{"formula": "rhombohedral HfTi₆C₇", "sg": "R3̄m", "case": "-3% equibiaxial strain in (0001)", "xc": "PBE", "density of states within about 0.4 eV of the Fermi level [states/eV per atom]": 0.163, "energy relative to the unstrained cell [meV/atom]": 33.69, "mean in-plane stress, positive in tension [GPa]": -17.65}
{"formula": "orthorhombic RuRhCo₂Al₄", "sg": "Pmm2", "case": "+1.5% uniaxial deformation along [001]", "xc": "PBEsol", "density of states within about 0.4 eV of the Fermi level [states/eV per atom]": 0.406, "energy relative to the unstrained cell [meV/atom]": 2.561, "uniaxial stress, positive in tension [GPa]": 4.628}
{"formula": "TiPt3S6Se2", "sg": "P3m1", "case": "-1.2% biaxial strain in the (0001) plane", "xc": "vdW-DF", "density of states within about 0.4 eV of the Fermi level [states/eV per atom]": 0.206}
{"formula": "TaNb5N6", "sg": "Cm", "xc": "SCAN", "density of states within about 0.4 eV of the Fermi level [states/eV per atom]": 0.180}
{"formula": "VTa2NbO8", "sg": "Cmm2", "case": "-1% biaxial strain in the (001) plane", "xc": "PBEsol", "density of states within about 0.4 eV of the Fermi level [states/eV per atom]": 0.419, "spin polarisation near the Fermi level [%]": 29.44, "largest spin moment on one atom [μB]": 1.992, "energy relative to the unstrained cell [meV/atom]": 2.593, "mean in-plane stress, positive in tension [GPa]": -3.519}
{"formula": "WPt2Si3", "sg": "Pmc21", "xc": "LAK", "density of states within about 0.4 eV of the Fermi level [states/eV per atom]": 0.188}
{"formula": "trigonal Ag₅Cu₂Al₅", "sg": "P3m1", "case": "+4.5% [11̄00]/[112̄0] shear strain", "xc": "rev-vdW-DF2", "density of states within about 0.4 eV of the Fermi level [states/eV per atom]": 0.327, "shear stress [GPa]": 0.523}
{"formula": "monoclinic Ti₄Pt₃NiSi₈", "sg": "Pm", "xc": "r2SCAN", "density of states within about 0.4 eV of the Fermi level [states/eV per atom]": 0.525}
{"formula": "monoclinic NbTi₃O₈", "sg": "C2/m", "case": "+2.4% equibiaxial strain in (001)", "xc": "r2SCAN", "remark": "doubtful: the average over energy may be far from the value at the Fermi level itself, and can even change the other way", "density of states within about 0.4 eV of the Fermi level [states/eV per atom]": 0.324, "spin polarisation near the Fermi level [%]": 62.45}
{"formula": "antiperovskite Mn₃GaC", "sg": "Pm3̄m", "case": "without spin polarization", "xc": "AM05", "density of states within about 0.4 eV of the Fermi level [states/eV per atom]": 1.527}
{"formula": "W2HfSnTe8", "sg": "C2/m", "xc": "PBEsol", "density of states within about 0.4 eV of the Fermi level [states/eV per atom]": 0.504}
{"formula": "hexagonal MgCo₆Ge₃Si₃", "sg": "P6̄m2", "case": "-1.2% equibiaxial strain in (0001)", "xc": "PBEsol", "density of states within about 0.4 eV of the Fermi level [states/eV per atom]": 0.542}
{"formula": "trigonal ZrSi₅Ge₆", "sg": "P3m1", "xc": "PBE", "remark": "doubtful", "density of states within about 0.4 eV of the Fermi level [states/eV per atom]": 0.223}
{"formula": "orthorhombic TiMoP", "sg": "Pmn2₁", "xc": "LDA", "density of states within about 0.4 eV of the Fermi level [states/eV per atom]": 0.580}
{"formula": "manganese aluminum boride MAB phase", "case": "without spin polarization", "xc": "PBE", "density of states within about 0.4 eV of the Fermi level [states/eV per atom]": 0.616, "energy relative to the ferromagnetic start [meV per Mn atom]": 7.48}
{"formula": "NbMo2TaS8", "sg": "P-6m2", "case": "at 4 GPa", "xc": "TPSS", "remark": "doubtful", "density of states within about 0.4 eV of the Fermi level [states/eV per atom]": 0.343}
{"formula": "trigonal Ga₃AlN₃P", "sg": "P3m1", "case": "+4.5% [112̄0]/[11̄00] shear strain", "xc": "PBE+D3", "density of states within about 0.4 eV of the Fermi level [states/eV per atom]": 0.059}
{"formula": "hexagonal Ni₇Al₂Ge₂", "sg": "P6̄m2", "case": "under biaxial strain of -2.25% in the (0001) plane, other dimensions fixed", "xc": "PBEsol", "density of states within about 0.4 eV of the Fermi level [states/eV per atom]": 0.475, "energy relative to the unstrained cell [meV/atom]": 19.35, "mean in-plane stress, positive in tension [GPa]": -12.15}
{"formula": "hexagonal Ta₃PbS₆", "sg": "P6₃/mcm", "xc": "LDA", "density of states within about 0.4 eV of the Fermi level [states/eV per atom]": 0.266}
{"formula": "tetragonal NaSi₅", "sg": "P4̄2₁m", "xc": "PBEsol", "remark": "doubtful: the k-mesh, or the interpolation on it, may be too coarse", "density of states within about 0.4 eV of the Fermi level [states/eV per atom]": 0.229}
{"formula": "hexagonal AuCo₂Sn", "sg": "P6̄m2", "case": "without spin polarization", "xc": "LDA", "remark": "doubtful", "density of states within about 0.4 eV of the Fermi level [states/eV per atom]": 1.536}
{"formula": "orthorhombic ScGdCuO₄", "sg": "Cmcm", "xc": "PBEsol", "density of states within about 0.4 eV of the Fermi level [states/eV per atom]": 0.108, "spin polarisation near the Fermi level [%]": 4.01, "largest spin moment on one atom [μB]": 6.781}
{"formula": "orthorhombic Co₃Al₂GeO₈", "sg": "Imm2", "case": "-1.5% uniaxial deformation along [100]", "xc": "PBEsol", "remark": "doubtful", "density of states within about 0.4 eV of the Fermi level [states/eV per atom]": 0.423, "spin polarisation near the Fermi level [%]": -1.83}
{"formula": "trigonal ScTa₃Fe₈", "sg": "P3m1", "case": "ferromagnetic configuration", "xc": "r2SCAN", "density of states within about 0.4 eV of the Fermi level [states/eV per atom]": 0.738, "spin polarisation near the Fermi level [%]": 14.85, "largest spin moment on one atom [μB]": 2.409}